Simulation summary

1. the transition state in the aqueous cleavage of the Ge-H bond of GeH2(GeH3)-H (a cluster model of germanium) by water, 3 further explicit waters, in pure water, direct path with no adduct; at this point: Ge-O forms, Ge-H breaks and 4 H transfers: B3LYP-D4/C-PCM Ge(central)–H(leaving) bond length 1.798 Å, imaginary-mode frequency νi (magnitude) 364 cm^-1, d(Ge–O) of the forming bond 2.076 Å, ∠(incoming group···central atom–leaving group) 173 deg
2. gaseous GeH3(NiPr2)⁺, doublet, cation of: (diisopropylamino)germane: ωB97X-D3(BJ) centre-to-ligand Ge–H distance 1.522 Å, d(Ge–N) 1.945 Å, smallest ∠(H–Ge–H) 114 deg, largest angle subtended at Ge by two H atoms 115 deg, min ∠H-Ge-N 103 deg, largest ∠H–Ge–N 105 deg
3. gaseous GeH2(OMe2), name: (dimethyl ether)dihydridogermanium: ωB97X-D3(BJ) centre-to-ligand Ge–H distance 1.598 Å, d(Ge–O) 2.161 Å, H-Ge-H bond angle 92 deg, H–Ge–O valence angle 87 deg
4. gaseous GeH2(tBu), name: (tert-butyl)dihydridogermanium: ωB97X-D3(BJ) centre-to-ligand Ge–H distance 1.551 Å, centre-to-ligand Ge–C distance 1.981 Å, C–Ge–H valence angle 110 deg, H-Ge-H bond angle 109 deg